DFT results

DFT-HSE06 run on O interstitial in amorphous Ga-Zn-O (Ga:Zn = 1:5), at a site where it rests at charge 0 as a peroxide ion, with O bonded to Zn at 2.03 Å, Zn at 2.04 Å, and O bonded to Zn at 1.90 Å, Zn at 2.16 Å (remark: a learned potential made the glass; not checked against measurements, and a related check on crystals missed; one site in one model) finished: transition level (0/2-) above E_v = 1.16 eV
DFT-HSE06 run on boron nitride [#216], C–vacancy defect pair (C_{B}–V_{N}), in its lowest form at each charge (remark: the pair may not be bound; not checked against measurements) finished: double donor level (2+/1+) above E_v = 2.53 eV, pressure coefficient of ε(+2/+1) − E_V = -9 meV/GPa, pressure derivative of the (+2/+1) level depth below the conduction-band minimum = 12 meV/GPa
r2SCAN with HSE06 band edges run on ordered Hf0.5Zr0.5O2 [#65], Ge-on-Hf substitution (Ge_{Hf}) (remark: the host's gap may be too narrow) finished: transition level (0/2-) above E_v = 3.83 eV, transition level (0/2-) below E_c = 1.47 eV
rev-vdW-DF2 run on Mo-substitutional Sn in freestanding ML 2H-MoTe2 (remark: such values missed their lab check) finished: double acceptor level (1-/2-) above E_v = 1.26 eV, double acceptor level (1-/2-) below E_c = -0.15 eV, (-1/-2) transition level referenced to vacuum = -3.82 eV
DFT-HSE06 run on W-substitutional Zn in freestanding ML 2H-WSe2 (remark: such values missed their lab check) finished: donor level (1+/0) above E_v = 0.14 eV, donor level (1+/0) below E_c = 1.94 eV, (+1/0) transition level referenced to vacuum = -5.33 eV, acceptor level (0/1-) above E_v = 0.95 eV, acceptor level (0/1-) below E_c = 1.13 eV, (0/-1) transition level referenced to vacuum = -4.52 eV
DD-RSH-CAM run on 3C-silicon carbide [#216], N interstitial (N_{i}) (remark: a lower state may be missing; a charge may not be stable; this method missed its lab check) finished: acceptor level (0/1-) above E_v = 2.41 eV, acceptor level (0/1-) below E_c = 0.04 eV
DD-RSH-CAM run on zinc-blende cadmium sulfide, Ge-on-Cd substitution (Ge_{Cd}) finished: transition level (2+/0) above E_v = 1.98 eV, transition level (2+/0) below E_c = 0.70 eV
DFT-HSE06 run on nitrogen substituting for oxygen in amorphous InGaZnO4, at an O site originally bonded to Ga at 1.93 Å, Zn at 1.95 Å, Ga at 1.97 Å (remark: a learned potential made the glass; not checked against measurements, and a related check on crystals missed; one site in one model; includes a lasting rearrangement of the glass) finished: transition level (1+/1-) above E_v = 2.02 eV
r2SCAN+rVV10 with spin–orbit coupling run on Mo-substitutional Co in freestanding ML 2H-MoS2 (remark: such values missed their lab check) finished: acceptor level (0/1-) above E_v = 1.23 eV, acceptor level (0/1-) below E_c = 0.50 eV, (0/-1) transition level referenced to vacuum = -4.89 eV, double acceptor level (1-/2-) above E_v = 2.08 eV, double acceptor level (1-/2-) below E_c = -0.35 eV, (-1/-2) transition level referenced to vacuum = -4.04 eV
r2SCAN+rVV10 with HSE06 band edges run on Ge4Se3S [P-1], Hf on Ge's site, an ordered alloy, on the 2i site with 1 S + 2 Se neighbours at a mean 2.53 Å (remark: a lower state may be missing; spin-orbit coupling matters here, and is left out; less sure for a partly filled d or f shell) finished: double donor level (2+/1+) above E_v = 0.72 eV, double donor level (2+/1+) below E_c = 0.73 eV
r2SCAN with HSE06 band edges run on fluorite calcium fluoride, O interstitial (O_{i}) (remark: a lower state may be missing; the carriers may be the host's own; a charge may not be stable; the host's gap may be too narrow) finished: double donor level (2+/1+) above E_v = 0.47 eV, double donor level (2+/1+) below E_c = 8.98 eV, donor level (1+/0) above E_v = 1.52 eV, donor level (1+/0) below E_c = 7.92 eV
DFT-HSE06 run on silicon, substitutional Mn dopant (Mn_{Si}), in its lowest form at each charge finished: donor level (1+/0) above E_v = 0.28 eV, pressure coefficient of ε(+1/0) − E_V = -4 meV/GPa, pressure derivative of the (+1/0) level depth below the conduction-band minimum = -13 meV/GPa [expt.: Si (Fd-3m): defect level above the valence band = 0.34 eV (for Mn, donor, substitutional Mn)]